Calculated properties

## Rh4NiCu5 (space group P3m1), -0.5% biaxial strain in the (0001) plane
hybrid DFT (HSE06) results
calculated electronic band gap: 0.00 eV

## NiAs-type MgTe (space group P63/mmc), +3% biaxial strain in the (0001) plane
M06-SX results
calculated electronic band gap: 1.51 eV
measured: unstrained MgTe (phase not stated): band gap = 3.49 eV

## palmierite-type strontium orthovanadate, +1.5% [1-100] uniaxial strain
DFT (PBEsol) results
remark: doubtful
electron effective mass: 1.98 mₑ

## B$_4$P$_3$As (space group No. 121), under uniaxial strain of -3% in the [001] direction, other dimensions fixed
GW (G₀W₀@HSE06) results
calculated electronic band gap: 1.66 eV

## CuDyOSe (space group No. 129), ε$_{biax}$ = -2.25% in the (100) plane
DFT (PBEsol) results
N(E) within ~0.2 eV of E$_F$: 1.485 states/eV per atom
spin polarisation near the Fermi level: -98.18 %
largest local spin magnetic moment μ$_{spin}$: 4.764 μB
E(ε) − E(0): 2.545 meV/atom
average in-plane stress (σ$_{xx}$ + σ$_{yy}$)/2 (tensile > 0): -3.667 GPa

## Ce2Se2BrCl (space group P-4m2)
OFR2 results
net magnetic moment μ: 0.33 Bohr magnetons per atom

## NiZn2Al (space group P63/mmc)
PBEsol+DMFT results
max. long-lived d moment (PM state): 0.006 μB
max. d-shell μ$_{inst}$: 0.882 μB
mass enhancement factor: 1.056

## NaKPH (space group No. 156), +3% [11-20] uniaxial strain
DFT (PBEsol) results
electron effective mass: 0.26 mₑ